DFT results

Task: estimate the harmonic transition-state theory on rev-vdW-DF2 result for CH₃CH₂I(a) → CH₂CH₂I(a) + H(a) on the Ru(0001) surface with a preadsorbed oxygen density of 9.8 atoms/nm² (lateral cell area: 1.02 nm²) (remark: this method missed its lab check on clean surfaces' barriers; the barrier may be too high, as the path starts above the reactants' lowest state; any barrier to entering the layer is left out).
Answer: log10 of the reaction probability per collision from the gas (300 °C, if the layer doesn't block it) -4.0

Task: estimate the harmonic transition-state theory on optB88-vdW//rev-vdW-DF2 result for the reaction Rh(acac)(cod)* → Rh(cyclo[CH2CH2CHCHCH2CHCHCH])(acac)* + H* on Rh(111) precovered with 5.1 O per nm² (1.57 nm² cell, acac: acetylacetonate, cod: 1,5-cyclooctadiene) (remark: the same calculation in rev-vdW-DF2 missed its lab check on clean surfaces' barriers; any barrier to entering the layer is left out; may be too fast, as any rise to the separated fragments isn't counted).
Answer: log10 of the reaction probability per collision from the gas (300 °C, if the layer doesn't block it) 0.0

Task: estimate the harmonic transition-state theory on r²SCAN+rVV10//rev-vdW-DF2 result for the reaction MoCp2Cl2* → MoCpCl2* + (Cp)* on Mo(110) precovered with 6.8 Cl per nm² (1.75 nm² cell) (remark: the same calculation in rev-vdW-DF2 missed its lab check on clean surfaces' barriers; the path may rise further; any barrier to entering the layer is left out; only an estimate, as no saddle converged; may be too fast, as any rise to the separated fragments isn't counted).
Answer: log10 of the reaction probability per collision from the gas (300 °C, if the layer doesn't block it) -2.8

Q: What does harmonic transition-state theory on rev-vdW-DF2 give for Ir(CH₂CHCH₂)(CO)₃(ads) → Ir(CH₂CCH₂)(CO)₃(ads) + H(ads) on Ir(111) at a CH₂CHCH₂ precoverage of 3.1 nm⁻² (lateral cell area: 1.61 nm²) (remark: this method missed its lab check on clean surfaces' barriers; the barrier may be far too high, as the path may not begin at the reactant's lowest pose; may be too fast, as any rise to the separated fragments isn't counted)?
A: The log10 of the reaction probability per collision from the gas (300 °C, if the layer doesn't block it) is 0.0.